DFT results

Crystal; System; Functional; Remark; Quadrupole coupling C_Q of ¹⁷O [MHz]; Field-gradient asymmetry η
a-InGaZnO₄ (low density, 4.75 g/cc); "O atom (bonded to 1 In, 1 Ga and 2 Zn; 2.70 Å from the defect) at interstitial H (charge -1; as H on metal; nearest metals Zn at 1.6 Å, In at 2.1 Å, Zn at 2.1 Å, Ga at 3.0 Å and In at 3.2 Å)"; r2SCAN; "such values missed their lab check; a learned potential made the glass; usually not the lowest form at this charge"; 2.91; 0.35